DFT (r2SCAN) gives lithium iron phosphide (LiFeP) in P4/nmm, No. 129 a formation energy of -0.6 eV per atom.
DFT (r2SCAN) gives zirconium vanadium germanide (ZrVGe) in I4/mmm, No. 139 a volume per atom of 17 Å3/atom.
DFT (r2SCAN) gives silver scandium sulfide (AgScS2) in Fd-3m, No. 227 (remark: without LO-TO splitting) an ω_max(Γ) of 306 1/cm.
DFT (r2SCAN) gives Mg3SbN in Pm-3m an ion-clamped dielectric constant of 10.37, a lowest optical phonon frequency at Γ of 156 1/cm, a maximum zone-center phonon frequency with LO-TO splitting of 530 1/cm and a mean infrared-active phonon frequency of 187 1/cm.